DFT results

At the r2SCAN meta-GGA level, LuTh<sub>2</sub>Si<sub>6</sub> (P6/mmm) shows a theoretical density of 7.55 g/cm^3, an energy relative to competing phases of 54 meV/atom, an energy of cohesion of 5.47 eV/atom and a density of states at the Fermi energy of 0.43 per eV per atom.
At the r2SCAN meta-GGA level, Cu3Se2S (P-6m2) shows a theoretical density of 5.65 g/cm^3, an energy relative to competing phases of -14 meV/atom, an energy of cohesion of 3.52 eV/atom and a density of states at the Fermi energy of 0.30 per eV per atom.
At the r2SCAN meta-GGA level, Ba<sub>2</sub>Al<sub>2</sub>GeSi (Pmm2) shows a theoretical density of 4.22 g/cm^3, an energy relative to competing phases of 4 meV/atom, an energy of cohesion of 3.82 eV/atom and a density of states at the Fermi energy of 0.47 per eV per atom.
At the r2SCAN+rVV10 level, LuI<sub>2</sub>Br (P-1) shows a theoretical density of 5.52 g/cm^3, an energy relative to competing phases of 5 meV/atom and an energy of cohesion of 3.95 eV/atom.
According to vdW-DF-cx, Sn4As2Te (R-3m) has a theoretical density of 6.65 g/cm^3 and a density of states at the Fermi energy of 0.27 per eV per atom.
At the r2SCAN meta-GGA level, Na5NbO5 (C2/c) shows a theoretical density of 3.13 g/cm^3, an energy relative to competing phases of -3 meV/atom and an energy of cohesion of 4.51 eV/atom.
According to r2SCAN meta-GGA, ThZrN2S (P3m1) has a theoretical density of 7.47 g/cm^3, an energy relative to competing phases of 99 meV/atom and an energy of cohesion of 6.86 eV/atom.
At the r2SCAN meta-GGA level, CuScO<sub>2</sub> (P2/c) shows a theoretical density of 4.78 g/cm^3, an energy relative to competing phases of 54 meV/atom and an energy of cohesion of 5.95 eV/atom.
At the r2SCAN meta-GGA level, ScHfNiIr<sub>5</sub> (P4/mmm) shows a theoretical density of 17.44 g/cm^3, an energy relative to competing phases of 50 meV/atom, an energy of cohesion of 7.03 eV/atom and a density of states at the Fermi energy of 0.85 per eV per atom.
According to r2SCAN meta-GGA, BaPd<sub>2</sub>Ge (P6<sub>3</sub>/mmc) has a theoretical density of 7.46 g/cm^3, an energy relative to competing phases of 59 meV/atom, an energy of cohesion of 4.20 eV/atom and a density of states at the Fermi energy of 0.55 per eV per atom.
At the r2SCAN meta-GGA level, RbKMoO<sub>4</sub> (C2/m) shows a theoretical density of 3.53 g/cm^3, an energy relative to competing phases of 6 meV/atom and an energy of cohesion of 4.93 eV/atom.
According to r2SCAN meta-GGA, K<sub>2</sub>VOF<sub>5</sub> (I4mm) has a theoretical density of 2.90 g/cm^3, an energy relative to competing phases of -18 meV/atom and an energy of cohesion of 4.56 eV/atom.
According to r2SCAN meta-GGA, Rb<sub>2</sub>KYF<sub>6</sub> (R-3) has a theoretical density of 3.46 g/cm^3, an energy relative to competing phases of 11 meV/atom and an energy of cohesion of 4.75 eV/atom.
At the r2SCAN+rVV10 level, CaSnSb2Br4 (P21/m) shows a theoretical density of 4.43 g/cm^3, an energy relative to competing phases of 47 meV/atom and an energy of cohesion of 3.28 eV/atom.
At the r2SCAN+rVV10 level, Na3PS4 (I-43m) shows a theoretical density of 2.29 g/cm^3, an energy relative to competing phases of 6 meV/atom and an energy of cohesion of 3.46 eV/atom. When it is measured, the density is 2.2 g/cm³ (cubic, approximate value).
At the r2SCAN+D4 level, ScOF (Pmmn) shows a theoretical density of 3.82 g/cm^3 and an energy relative to competing phases of 63 meV/atom.
At the r2SCAN+rVV10 level, Li<sub>2</sub>TeO<sub>3</sub> (P2<sub>1</sub>/c) shows a theoretical density of 4.26 g/cm^3, an energy relative to competing phases of 63 meV/atom and an energy of cohesion of 4.12 eV/atom.
According to r2SCAN+rVV10, KSnBr<sub>3</sub> (P2<sub>1</sub>/m) has a theoretical density of 3.97 g/cm^3, an energy relative to competing phases of 16 meV/atom and an energy of cohesion of 3.06 eV/atom.
At the r2SCAN meta-GGA level, PtO (P42/mmc) shows a theoretical density of 13.61 g/cm^3, an energy relative to competing phases of 106 meV/atom, an energy of cohesion of 4.66 eV/atom and a density of states at the Fermi energy of 0.12 per eV per atom. As measured, it has a density of 14.1 g/cm³.
According to r2SCAN meta-GGA, Sr<sub>6</sub>N<sub>2</sub>Te<sub>3</sub> (I4/mmm) has a theoretical density of 4.56 g/cm^3 and an energy of cohesion of 3.90 eV/atom.
At the r2SCAN meta-GGA level, MgPdF<sub>6</sub> (R-3) shows a theoretical density of 4.23 g/cm^3, an energy relative to competing phases of -69 meV/atom and an energy of cohesion of 3.74 eV/atom. As measured, MgPdF6 (R-3) has a density of 4.21 g/cm³ (LiSbF6 type, X-ray).
According to r2SCAN meta-GGA, SrPtCd (P-62m) has a theoretical density of 9.03 g/cm^3, an energy relative to competing phases of 8 meV/atom, an energy of cohesion of 3.59 eV/atom and a density of states at the Fermi energy of 0.29 per eV per atom.
At the r2SCAN+rVV10 level, AuAlGeSe4 (I-4) shows a theoretical density of 5.96 g/cm^3, an energy relative to competing phases of 38 meV/atom and an energy of cohesion of 3.66 eV/atom.
At the DFT (PBE) level, CaTiB4 (P6/mmm) shows a theoretical density of 3.56 g/cm^3, an energy relative to competing phases of 99 meV/atom, an energy of cohesion of 5.96 eV/atom and a density of states at the Fermi energy of 0.35 per eV per atom.
At the r2SCAN+rVV10 level, KGeSb (P6<sub>3</sub>mc) shows a theoretical density of 4.10 g/cm^3, an energy relative to competing phases of 46 meV/atom and an energy of cohesion of 2.92 eV/atom.
At the r2SCAN meta-GGA level, Tl2Cu2Sn3Se8 (C2/m) shows a theoretical density of 5.90 g/cm^3, an energy relative to competing phases of 26 meV/atom and an energy of cohesion of 3.20 eV/atom.
At the DFT (PBEsol) level, ScRhH<sub>3</sub> (Cmcm) shows a theoretical density of 5.92 g/cm^3 and a density of states at the Fermi energy of 0.15 per eV per atom.
According to r2SCAN meta-GGA, YOCl (R-3m) has a theoretical density of 3.90 g/cm^3, an energy relative to competing phases of -101 meV/atom and an energy of cohesion of 6.19 eV/atom.
At the r2SCAN meta-GGA level, NaGa3 (I-4m2) shows a theoretical density of 4.22 g/cm^3, an energy relative to competing phases of 112 meV/atom, an energy of cohesion of 2.48 eV/atom and a density of states at the Fermi energy of 0.24 per eV per atom.
According to r2SCAN meta-GGA, CsNaLi<sub>3</sub>Cl<sub>5</sub> (Pm) has a theoretical density of 2.37 g/cm^3, an energy relative to competing phases of 34 meV/atom and an energy of cohesion of 3.39 eV/atom.
At the DFT (PBEsol) level, LaRhIn (P-62m) shows a theoretical density of 8.80 g/cm^3 and a density of states at the Fermi energy of 0.83 per eV per atom.
At the r2SCAN meta-GGA level, spinel CdRh<sub>2</sub>O<sub>4</sub> shows a theoretical density of 7.46 g/cm^3, an energy relative to competing phases of -52 meV/atom and an energy of cohesion of 4.38 eV/atom.